Formula  Symmetry  Case  Theory  Remark  Surface energy [J m-2]
PdAgCuIn(11-20)  P3m1  6.1 Å film  DFT-PBE  -  0.73
orthorhombic MgSiN2  Pna21  (010) surface, 6.5 Å film  PBE+D3(BJ)  doubtful: it includes the strain energy of another functional's geometry  2.40